hexagonal AlBS3 (P63) by time-dependent r2SCAN => main EELS peak energy (TDDFT) 18.4 eV
rhombohedral InS9 (R-3) by time-dependent r2SCAN => main EELS peak energy (TDDFT) 20.0 eV
Ir2Pt (Pnma) by time-dependent r2SCAN => main EELS peak energy (TDDFT) 34.1 eV
orthorhombic AlS (Pnnm) by time-dependent LDA => main EELS peak energy (TDDFT) 16.9 eV
Si-I by time-dependent r2SCAN => main EELS peak energy (TDDFT) 17.0 eV
LiSi11B6 (Pmna) by time-dependent r2SCAN => main EELS peak energy (TDDFT) 17.8 eV
orthorhombic MoRuB4 (Pmma) by time-dependent r2SCAN => main EELS peak energy (TDDFT) 26.0 eV